Calculated properties

crystal, space group, system, theory, result
Na2LiTaNb2O6, "R3m, #160", -, "r²SCAN, harmonic", "lowest optical phonon frequency ω_opt(Γ) in r2SCAN (< 0 if imaginary) 48 cm^-1; maximum Γ-point phonon frequency ω_max (r²SCAN, no non-analytic term correction) 707 cm^-1; r2SCAN minimum phonon frequency ω_min over cell-doubling modes (< 0 if imaginary) 20 cm^-1; max. imag. phonon freq. (r2SCAN, listed as negative, 0 if none) 0 cm^-1; highest phonon frequency calculated with r2SCAN 714 cm^-1; centre of gravity of the r²SCAN vibrational density of states 368 cm^-1"
CsSr2As, "R-3m, #166", -, "r²SCAN+rVV10, harmonic", "lowest optical phonon frequency ω_opt(Γ) in r2SCAN (< 0 if imaginary) 10 cm^-1; maximum Γ-point phonon frequency ω_max (r²SCAN, no non-analytic term correction) 150 cm^-1; r2SCAN minimum phonon frequency ω_min over cell-doubling modes (< 0 if imaginary) 5 cm^-1; max. imag. phonon freq. (r2SCAN, listed as negative, 0 if none) 0 cm^-1; highest phonon frequency calculated with r2SCAN 165 cm^-1; centre of gravity of the r²SCAN vibrational density of states 86 cm^-1"
BeB2O4, "Pc, #7", -, "r²SCAN, harmonic", "lowest optical phonon frequency ω_opt(Γ) in r2SCAN (< 0 if imaginary) 322 cm^-1; maximum Γ-point phonon frequency ω_max (r²SCAN, no non-analytic term correction) 1137 cm^-1; r2SCAN minimum phonon frequency ω_min over cell-doubling modes (< 0 if imaginary) 195 cm^-1; highest phonon frequency calculated with r2SCAN 1274 cm^-1; centre of gravity of the r²SCAN vibrational density of states 704 cm^-1; upper edge divided by lower edge of the lowest-frequency gap in the r2SCAN phonon spectrum (set to 1 without a gap) 1"
Li2SiO3, C2/m, -, "r²SCAN, harmonic", "lowest optical phonon frequency ω_opt(Γ) in r2SCAN (< 0 if imaginary) 201 cm^-1; maximum Γ-point phonon frequency ω_max (r²SCAN, no non-analytic term correction) 820 cm^-1; r2SCAN minimum phonon frequency ω_min over cell-doubling modes (< 0 if imaginary) 115 cm^-1; max. imag. phonon freq. (r2SCAN, listed as negative, 0 if none) 0 cm^-1; highest phonon frequency calculated with r2SCAN 953 cm^-1; centre of gravity of the r²SCAN vibrational density of states 493 cm^-1"
CuNb2O6 (copper(II) niobate), "I222, #23", -, "harmonic phonons (r²SCAN, with PBEsol+U's Born charges)", "lowest optical phonon frequency ω_opt(Γ) in r2SCAN (< 0 if imaginary) 52 cm^-1; maximum Γ-point phonon frequency ω_max (r²SCAN, no non-analytic term correction) 909 cm^-1; r2SCAN minimum phonon frequency ω_min over cell-doubling modes (< 0 if imaginary) 50 cm^-1; max. imag. phonon freq. (r2SCAN, listed as negative, 0 if none) 0 cm^-1; highest phonon frequency calculated with r2SCAN 920 cm^-1; centre of gravity of the r²SCAN vibrational density of states 366 cm^-1"
InSbSeS2, "R3m, #160", -, "r²SCAN+rVV10, harmonic", "lowest optical phonon frequency ω_opt(Γ) in r2SCAN (< 0 if imaginary) 51 cm^-1; maximum Γ-point phonon frequency ω_max (r²SCAN, no non-analytic term correction) 282 cm^-1; r2SCAN minimum phonon frequency ω_min over cell-doubling modes (< 0 if imaginary) 19 cm^-1; max. imag. phonon freq. (r2SCAN, listed as negative, 0 if none) 0 cm^-1; highest phonon frequency calculated with r2SCAN 294 cm^-1; centre of gravity of the r²SCAN vibrational density of states 152 cm^-1"
NaCa2N, "P-3m1, #164", -, "r²SCAN+rVV10, harmonic", "lowest optical phonon frequency ω_opt(Γ) in r2SCAN (< 0 if imaginary) 37 cm^-1; maximum Γ-point phonon frequency ω_max (r²SCAN, no non-analytic term correction) 401 cm^-1; r2SCAN minimum phonon frequency ω_min over cell-doubling modes (< 0 if imaginary) 16 cm^-1; max. imag. phonon freq. (r2SCAN, listed as negative, 0 if none) 0 cm^-1; highest phonon frequency calculated with r2SCAN 475 cm^-1; centre of gravity of the r²SCAN vibrational density of states 211 cm^-1"
SnSbP, Pbam, -, "r²SCAN+rVV10, harmonic", "lowest optical phonon frequency ω_opt(Γ) in r2SCAN (< 0 if imaginary) 27 cm^-1; maximum Γ-point phonon frequency ω_max (r²SCAN, no non-analytic term correction) 321 cm^-1; r2SCAN minimum phonon frequency ω_min over cell-doubling modes (< 0 if imaginary) 18 cm^-1; max. imag. phonon freq. (r2SCAN, listed as negative, 0 if none) 0 cm^-1; highest phonon frequency calculated with r2SCAN 326 cm^-1; centre of gravity of the r²SCAN vibrational density of states 166 cm^-1"
LuHfN2, "P4/mmm, #123", element: Hf, "r²SCAN, harmonic", "lowest optical phonon frequency ω_opt(Γ) in r2SCAN (< 0 if imaginary) 149 cm^-1; maximum Γ-point phonon frequency ω_max (r²SCAN, no non-analytic term correction) 524 cm^-1; r2SCAN minimum phonon frequency ω_min over cell-doubling modes (< 0 if imaginary) 100 cm^-1; max. imag. phonon freq. (r2SCAN, listed as negative, 0 if none) 0 cm^-1; highest phonon frequency calculated with r2SCAN 620 cm^-1; centre of gravity of the r²SCAN vibrational density of states 313 cm^-1"
LiAl4O5(OH)3, R3m, -, "r²SCAN, harmonic", "lowest optical phonon frequency ω_opt(Γ) in r2SCAN (< 0 if imaginary) 48 cm^-1; maximum Γ-point phonon frequency ω_max (r²SCAN, no non-analytic term correction) 2360 cm^-1; r2SCAN minimum phonon frequency ω_min over cell-doubling modes (< 0 if imaginary) 26 cm^-1; max. imag. phonon freq. (r2SCAN, listed as negative, 0 if none) 0 cm^-1; highest phonon frequency calculated with r2SCAN 2361 cm^-1; centre of gravity of the r²SCAN vibrational density of states 645 cm^-1"
Ti10CuGa2Sb5, "Cm, #8", element: Sb, "r²SCAN+rVV10, harmonic", "lowest optical phonon frequency ω_opt(Γ) in r2SCAN (< 0 if imaginary) 83 cm^-1; maximum Γ-point phonon frequency ω_max (r²SCAN, no non-analytic term correction) 314 cm^-1; r2SCAN minimum phonon frequency ω_min over cell-doubling modes (< 0 if imaginary) 67 cm^-1; max. imag. phonon freq. (r2SCAN, listed as negative, 0 if none) 0 cm^-1; highest phonon frequency calculated with r2SCAN 316 cm^-1; centre of gravity of the r²SCAN vibrational density of states 192 cm^-1"
AcAu5, P6/mmm, -, "r²SCAN, harmonic", "lowest optical phonon frequency ω_opt(Γ) in r2SCAN (< 0 if imaginary) 23 cm^-1; maximum Γ-point phonon frequency ω_max (r²SCAN, no non-analytic term correction) 163 cm^-1; r2SCAN minimum phonon frequency ω_min over cell-doubling modes (< 0 if imaginary) 11 cm^-1; max. imag. phonon freq. (r2SCAN, listed as negative, 0 if none) 0 cm^-1; highest phonon frequency calculated with r2SCAN 178 cm^-1; centre of gravity of the r²SCAN vibrational density of states 76 cm^-1"
ZrNb7, "Im-3m, #229", -, "r²SCAN, harmonic", "lowest optical phonon frequency ω_opt(Γ) in r2SCAN (< 0 if imaginary) 107 cm^-1; maximum Γ-point phonon frequency ω_max (r²SCAN, no non-analytic term correction) 211 cm^-1; r2SCAN minimum phonon frequency ω_min over cell-doubling modes (< 0 if imaginary) 58 cm^-1; max. imag. phonon freq. (r2SCAN, listed as negative, 0 if none) 0 cm^-1; highest phonon frequency calculated with r2SCAN 211 cm^-1; centre of gravity of the r²SCAN vibrational density of states 128 cm^-1"
Pr2MgNiO6, "R-3, #148", element: Ni, "r²SCAN, harmonic", "lowest optical phonon frequency ω_opt(Γ) in r2SCAN (< 0 if imaginary) 77 cm^-1; maximum Γ-point phonon frequency ω_max (r²SCAN, no non-analytic term correction) 707 cm^-1; r2SCAN minimum phonon frequency ω_min over cell-doubling modes (< 0 if imaginary) 73 cm^-1; max. imag. phonon freq. (r2SCAN, listed as negative, 0 if none) 0 cm^-1; highest phonon frequency calculated with r2SCAN 719 cm^-1; centre of gravity of the r²SCAN vibrational density of states 357 cm^-1"
NaTl2BiF6, P21/c, element: F, "r²SCAN, harmonic", "lowest optical phonon frequency ω_opt(Γ) in r2SCAN (< 0 if imaginary) -41 cm^-1; maximum Γ-point phonon frequency ω_max (r²SCAN, no non-analytic term correction) 447 cm^-1; r2SCAN minimum phonon frequency ω_min over cell-doubling modes (< 0 if imaginary) -59 cm^-1; max. imag. phonon freq. (r2SCAN, listed as negative, 0 if none) -59 cm^-1; highest phonon frequency calculated with r2SCAN 447 cm^-1"
Cs2LiScF6, "Fm-3m, #225", element: Li, "r²SCAN, harmonic", "lowest optical phonon frequency ω_opt(Γ) in r2SCAN (< 0 if imaginary) -20 cm^-1; maximum Γ-point phonon frequency ω_max (r²SCAN, no non-analytic term correction) 459 cm^-1; r2SCAN minimum phonon frequency ω_min over cell-doubling modes (< 0 if imaginary) -100 cm^-1; max. imag. phonon freq. (r2SCAN, listed as negative, 0 if none) -100 cm^-1; highest phonon frequency calculated with r2SCAN 497 cm^-1"